Calculated properties

HISS run on regular Si-Si bond with 2 added H atoms near the SiO2/Si0.5Ge0.5(001) interface, Si0.5Ge0.5 strained to Si, within Si0.5Ge0.5, 1.6 Å from interface no. 1 (remark: one site in one model; one charge is only metastable; the passivant doesn't stay bonded at the defect; the defect moves or rebonds away from this site; its rebonding leaves an atom further out short of a bond; its depth differs with its charge; the same calculation in HSE06 missed its lab check) finished: trap energy ET − EV for the +2/+1 transition, with respect to the Si0.5Ge0.5 valence band = -0.36 eV